First-principles data

1. the reaction CH4* → CH3* + H* on Ru(0001) precovered with 6.9 CH3 per nm², 1.02 nm² cell: optB88-vdW//rev-vdW-DF2 (remark: the same calculation in rev-vdW-DF2 missed its lab check on clean surfaces' barriers) activation barrier from the adsorbed reactant 0.88 eV, reverse activation barrier from the separately adsorbed products 0.56 eV, energy of the transition state relative to the gas-phase reactant 0.62 eV, energy of the transition state less that on the clean surface, both relative to the gas 0.03 eV